{"formula": "vanadium nickel germanide VNiGe", "sg": "Pnma", "case": "(010) slab, 7.2-Å-thick slab", "xc": "HSE06", "remark": "doubtful", "work function [eV]": 4.6}